DFT results

atomic H adsorbed on Si-terminated tetragonal MoSi$_{2}$(112) precovered with 2.4 (CH$_{3}$)$_{3}$CN per nm², 1.65 nm² cell
functional: rev-vdW-DF2
remark: this method missed its lab check on clean surfaces; the clean surface's cell may differ in width
adsorption energy penalty vs. the clean surface (positive = weaker binding): -0.09 eV

CH$_{2}$CHCH$_{2}$-precovered Rh(111) (3.0 CH$_{2}$CHCH$_{2}$ per nm²) with adsorbed HCOOH, 1.01 nm² cell
functional: optB88-vdW//rev-vdW-DF2
remark: the same calculation in rev-vdW-DF2 missed its lab check on clean surfaces; an adsorbed state may be short-lived
adsorption energy penalty vs. the clean surface (positive = weaker binding): 0.10 eV

I2/RhSi(011) (MnP-type, b < a < c setting, Si-terminated) with 8.8 Cl/nm² preadsorbed, 1.58 nm² cell
functional: RPBE//rev-vdW-DF2
remark: the same calculation in rev-vdW-DF2 missed its lab check on clean surfaces; an adsorbed state may be short-lived
adsorption energy penalty vs. the clean surface (positive = weaker binding): 1.22 eV

Ni(dmap)2 adsorbed on Al/Ni-terminated NiAl(110) precovered with 7.3 CH3 per nm², 1.64 nm² cell, dmap: 1-dimethylamino-2-propoxide
functional: optB88-vdW//rev-vdW-DF2
remark: the same calculation in rev-vdW-DF2 missed its lab check on clean surfaces; it binds differently on the clean surface
adsorption energy penalty vs. the clean surface (positive = weaker binding): 1.26 eV

Mo(PF$_{3}$)$_{6}$ adsorbed on I-precovered Mo(110) with 3.4 I atoms per nm², 1.75 nm² cell
functional: optB88-vdW//rev-vdW-DF2
remark: the same calculation in rev-vdW-DF2 missed its lab check on clean surfaces; a ligand is bound by another atom than usual; it binds differently on the clean surface
adsorption energy penalty vs. the clean surface (positive = weaker binding): -0.42 eV

SiH$_{3}$SiH$_{2}$SiH$_{2}$ adsorbed on the Si-terminated (110) face of Mo$_{3}$Si after preadsorption of 3.0 CO species per nm², 1.35 nm² cell
functional: RPBE//rev-vdW-DF2
remark: the same calculation in rev-vdW-DF2 missed its lab check on clean surfaces; an adsorbate has partly split
adsorption energy penalty vs. the clean surface (positive = weaker binding): 0.17 eV

CHOH* on Ir(111) at an EtCp precoverage of 1.2 nm⁻², 1.61 nm² cell
functional: rev-vdW-DF2
remark: this method missed its lab check on clean surfaces; the clean surface's cell may differ in width
adsorption energy penalty vs. the clean surface (positive = weaker binding): 0.12 eV

HCO adsorbate on Ru(0001) precovered with acetylacetonate (acac) at an areal density of 2.5 nm⁻², 1.59 nm² cell, acac: acetylacetonate
functional: r2SCAN+rVV10//rev-vdW-DF2
remark: the same calculation in rev-vdW-DF2 missed its lab check on clean surfaces; an adsorbed state may be short-lived; the clean surface's cell may differ in width
adsorption energy penalty vs. the clean surface (positive = weaker binding): 0.09 eV

adsorbed SiHCl$_{2}$ on tetragonal WSi$_{2}$(112) (Si termination, 14.5 F/nm² preadsorbed), 1.24 nm² cell
functional: RPBE//rev-vdW-DF2
remark: the same calculation in rev-vdW-DF2 missed its lab check on clean surfaces; the surface itself rearranges; the layer rearranges into a higher form than its reference, and a lower one may exist; an adsorbed state may be short-lived; the layer has a lower arrangement that the search missed; may include a further rebuilding of the surface
adsorption energy penalty vs. the clean surface (positive = weaker binding): 1.56 eV

Si3H8 adsorbed on Co/Si-terminated CoSi(100) precovered with 3.2 Me-amd per nm², 1.56 nm² cell, Me-amd: N,N'-dimethylacetamidinate
functional: r2SCAN+rVV10//rev-vdW-DF2
remark: the same calculation in rev-vdW-DF2 missed its lab check on clean surfaces; it may split as it lands; an adsorbate has partly split; an adsorbed state may be short-lived; the layer has a lower arrangement that the search missed; the slab's lower magnetic state isn't used; the clean surface's cell may differ in width
adsorption energy penalty vs. the clean surface (positive = weaker binding): 2.95 eV

Al(dmap)(CH3)2 adsorbed on Al-terminated θ-CuAl2(001) precovered with 3.3 dmap per nm², 1.83 nm² cell, dmap: 1-dimethylamino-2-propoxide
functional: rev-vdW-DF2
remark: this method missed its lab check on clean surfaces; it binds differently on the clean surface
adsorption energy penalty vs. the clean surface (positive = weaker binding): 1.08 eV

SiH3SiH2 adsorbed on Ru/Si-terminated CsCl-type RuSi(110) precovered with 6.2 CO per nm², 0.97 nm² cell
functional: RPBE//rev-vdW-DF2
remark: the same calculation in rev-vdW-DF2 missed its lab check on clean surfaces; a bond is so stretched that an adsorbate may be little more than its pieces; an adsorbed state may be short-lived
adsorption energy penalty vs. the clean surface (positive = weaker binding): 1.43 eV

SiH3N(CH3)2 adsorbed on Si-terminated TaSi2(10-12) precovered with 3.9 N(CH3)2 per nm², 1.53 nm² cell
functional: optB88-vdW//rev-vdW-DF2
remark: the same calculation in rev-vdW-DF2 missed its lab check on clean surfaces; an adsorbed state may be short-lived; it may split as it lands; it binds differently on the clean surface
adsorption energy penalty vs. the clean surface (positive = weaker binding): 0.96 eV

Pt(CH3)3Cp adsorbed on Si-terminated PtSi(011) (axes b < a < c) precovered with 15.8 Si per nm², 1.58 nm² cell
functional: RPBE//rev-vdW-DF2
remark: the same calculation in rev-vdW-DF2 missed its lab check on clean surfaces; the search may have missed a lower arrangement of the layer; it binds differently on the clean surface
adsorption energy penalty vs. the clean surface (positive = weaker binding): 0.28 eV

Al(N(CH3)2)3 adsorbed on Al-terminated RuAl(100) precovered with 5.0 Cl per nm², 1.61 nm² cell
functional: RPBE//rev-vdW-DF2
remark: the same calculation in rev-vdW-DF2 missed its lab check on clean surfaces; it binds differently on the clean surface
adsorption energy penalty vs. the clean surface (positive = weaker binding): 0.04 eV

NiCl$_{2}$ adsorbed on a silicon-terminated NiSi$_{2}$(111) slab precovered with 6.1 iodine atoms per nm², 1.15 nm² cell
functional: r2SCAN+rVV10//rev-vdW-DF2
remark: the same calculation in rev-vdW-DF2 missed its lab check on clean surfaces; a bond is so stretched that an adsorbate may be little more than its pieces; it may split as it lands
adsorption energy penalty vs. the clean surface (positive = weaker binding): 0.07 eV

AlH(CH3)2 adsorbed on Al/Sc-terminated Al3Sc(111) precovered with 8.6 Br per nm², 1.16 nm² cell
functional: RPBE//rev-vdW-DF2
remark: the same calculation in rev-vdW-DF2 missed its lab check on clean surfaces; an adsorbed state may be short-lived; it binds differently on the clean surface
adsorption energy penalty vs. the clean surface (positive = weaker binding): 1.25 eV

SiCl4 adsorbed on Si-terminated CoSi2(111) precovered with 2.7 Me-amd per nm², 1.49 nm² cell, Me-amd: N,N'-dimethylacetamidinate
functional: r2SCAN+rVV10//rev-vdW-DF2
remark: the same calculation in rev-vdW-DF2 missed its lab check on clean surfaces; the layer has a lower arrangement that the search missed; the clean surface's cell may differ in width
adsorption energy penalty vs. the clean surface (positive = weaker binding): -0.18 eV

Al(CH3)3 adsorbed on Al/Co-terminated CoAl(110) precovered with 3.3 PF3 per nm², 0.91 nm² cell
functional: optB88-vdW//rev-vdW-DF2
remark: the same calculation in rev-vdW-DF2 missed its lab check on clean surfaces; it may split as it lands; an adsorbed state may be short-lived
adsorption energy penalty vs. the clean surface (positive = weaker binding): 0.39 eV

Ni(CO)$_{4}$ adsorbed on Ni-terminated δ-Ni$_{2}$Si(100) (axes b < a < c) precovered with 4.8 I per nm², 1.05 nm² cell
functional: r2SCAN+rVV10//rev-vdW-DF2
remark: the same calculation in rev-vdW-DF2 missed its lab check on clean surfaces; the layer rearranges into a higher form than its reference, and a lower one may exist; it may split as it lands; an adsorbed state may be short-lived
adsorption energy penalty vs. the clean surface (positive = weaker binding): -0.19 eV